Computed values

r2SCAN+rVV10 predicts that a surface Si atom (bonded to 3 Co and 3 Si, and to C of the adsorbate; 0.6 Å above the adsorbate-free surface's top heavy atom) beside intact adsorbed acetone on CoSi$_2$(111) (bare, Si-Co-Si termination) (adsorbed at a surface density of 0.91 × 10¹⁴ per cm²) (remark: a bond of the surface opens) has a minimum Si–Co bond length of 2.36 angstrom, a largest bond length d(Si–Co) of 2.39 angstrom, a minimum Si–Si bond length of 2.38 angstrom, a maximum bond distance r$_{max}$(Si–Si) of 2.46 angstrom and a substrate–adsorbate bond distance d(Si–C) of 1.95 angstrom.